First-principles data

Crystal; System; Functional; Remark; Result
bilayer of α-In2Se3-type Ga2Te3 (fourfold side up) on α-In2Se3-type Ga2Te3 (fourfold side down) midway between AbBcA BaCcB and AbBcA CbAaC stacking; anion positions in capital letters, lowest atomic plane first; optB86b-vdW; "not checked against measurements; rough, as the gap is nearly or fully closed; a layer's own planes slip at some shifts, so it may keep its form only by symmetry; sensitive to the choice of valence shells"; "E − E(AbBcA BaCcB) 18.07 meV per unit cell; interlayer distance between facing atomic planes 3.214 angstrom"
bilayer of α-In2Se3-type In2S3 (fourfold side up) on α-In2Se3-type In2S3 (fourfold side down) in AbBcA AcBbA stacking; biaxial strain of -2%, stacking sequence read from the bottom up, capital letters denote anions; HSE06-D3(BJ) on r2SCAN+rVV10 geometries; "not checked against measurements; a layer's own planes slip at some shifts, so it may keep its form only by symmetry; sensitive to the layer spacing, which this method didn't relax"; E − E(AbBcA BaCcB) 127.27 meV per unit cell